Task: estimate the HSEsol result for KTaO3 in Pm-3m (+2.4% shear strain between [001] and [110]).
Answer: lowest zone-center optical phonon frequency (negative if imaginary) 66.97 cm-1

Task: estimate the SevenNet-l3i5+D3(BJ) (machine-learned potential) result for the tantalum niobium phosphide TaNb2P3 in Imm2.
Answer: lowest zone-center optical phonon frequency (negative if imaginary) 62.00 cm-1

Q: What does DFT-r2SCAN give for intermetallic MnPd5 in Cmmm?
A: The lowest zone-center optical phonon frequency (negative if imaginary) is 119.5 cm-1.

Q: What does DFT-HSE06 give for the magnesium rhodium copper boride MgRh2CuB in P4/mmm?
A: The lowest zone-center optical phonon frequency (negative if imaginary) is 83.00 cm-1.